Calculated properties

| formula | space group | system | functional | remark | result |
|---|---|---|---|---|---|
| ordered Hf0.5Zr0.5O2 | Pc, monoclinic | titanium-on-hafnium substitution, overall spin moment 0 μB when the defect charge is 0, 1 μB when it is -1 | DD-r²SCAN | the host also self-traps holes; such values missed their lab check | free-to-bound emission linewidth at 0 K (hole capture in charge state -1) 0.55 eV |
| silicon | - | iron at an interstitial site neighboring gallium at a substitutional site, overall spin moment 4 μB when the defect charge is +1, 3 μB when it is 0 | HISS | such values missed their lab check | emission FWHM at 0 K for electron capture in charge state +1 0.10 eV |
| aluminum nitride | - | aluminum vacancy defect neighboring a gallium-on-aluminum substitution, overall spin moment 3 μB when the defect charge is 0, 2 μB when it is -1 | HSE06 hybrid DFT | such values missed their lab check | free-to-bound emission linewidth at 0 K (hole capture in charge state -1) 0.50 eV |
| monoclinic HfO2 | P21/c | F on O's site next to In on Hf's site, on the O site with 3 Hf neighbours at a mean 2.08 Å, net spin 1 μB at charge -1 and 0 μB at charge -2 | HISS | one charge is never the lowest (negative U); it has rearranged away from the named sites; one vibration describes it poorly; the host also self-traps holes; such values missed their lab check | free-to-bound emission linewidth at 0 K (hole capture in charge state -2) 0.46 eV |